First-principles data

With HSE06 hybrid DFT, we obtain for HgSiF₆ in R3̄ a bulk modulus B of 20 GPa.
With AM05, we obtain for Mg₂Cd₃Se₂S₃ in Cm (remark: doubtful: it includes the strain energy of another functional's geometry) an E_form of -0.9 eV per atom.
Calculations on NH₄At in Imm2 (+2% equibiaxial strain in (001)) with HSE06 hybrid DFT yield a calculated band-gap energy of 3.8 eV.
Calculations on CsK₂AgO₂ in I4/mmm with r2SCAN meta-GGA yield a unit-cell edge length a of 5.366 Å, a c-axis length of 9.934 Å, a volumetric mass density of 4.075 g/cm3 and a nearest-neighbor distance averaged over all atoms of 2.405 Å.
With DFT (PBEsol), we obtain for AgNaSn₂Br₆ in R3 (at the lattice parameters of AgNaSn₂Cl₆) a calculated minimum direct energy gap of 2.292 eV.
With DFT (PBEsol), we obtain for B₂NP in Pmc2₁ a bulk modulus B of 236 GPa.
Calculations on Sn₂PtSSe₅ in P3m1 with HSE06 hybrid DFT yield a calculated band-gap energy of 0.7 eV.
With HSE06 hybrid DFT, we obtain for AgYAl₄ in Immm a DOS near EF (about ±0.2 eV) of 0.352 states/eV per atom.
With PBEsol+SOC, we obtain for TiCoNiAl₃ in I4/mmm (remark: doubtful: it includes the strain energy of another functional's geometry) an E_mix (ref. TiNi₂Al₃ and TiCo₂Al₃, both P4/mmm) of 18.88 meV atom⁻¹.
With MN15-L, we obtain for CuGePS in R3m a calculated band-gap energy of 0.2 eV.
Calculations on CuAl2-type CuIn2 in I4/mcm with DFT (PBEsol) (remark: without LO-TO splitting) yield a maximum zone-center phonon frequency (no LO-TO splitting) of 172 cm^-1.
With r2SCAN meta-GGA, we obtain for BaMgCd in P-6m2 (on the lattice of BaMgAg) a DOS near EF (about ±0.2 eV) of 0.986 states/eV per atom, an average vF of 4.213 10⁵ m/s, a ħω_p (directional average) of 4.353 eV, an intraband plasma frequency ωp (E ∥ ab) of 4.520 eV, a ħω_p,c of 3.999 eV and a ρ × λ (directional average) of 15.49 10⁻¹⁶ Ω m².
With DFT-LDA, we obtain for ScCuSi in Cmcm a DOS near EF (about ±0.4 eV) of 0.490 states/eV per atom.
With r2SCAN meta-GGA, we obtain for In₃AlP₂As₂ in R3m an E_form of -0.4 eV per atom.
Calculations on Zn₂Co₂N in P4/mmm with DFT (PBEsol) (remark: doubtful: the cell and its end members may not have kept one structure) yield an E_mix (ref. Co₄N and Zn₄N, both Pm3̄m) of -144.9 meV atom⁻¹.
Calculations on V6Mo3Al2Zn in Immm with MACE-MPA-0 (machine-learned potential) yield a shear sound speed (polycrystalline) of 3.010 km s⁻¹ and a θD from the mean sound velocity of 416.8 K.